First-principles data

r2SCAN+rVV10 predicts that Cs4ZnBeSn2Te8 (Cc) has a density of 4.86 g/cm³, an energy above competing phases of 3 meV/atom and a cohesive energy of 3.01 eV/atom.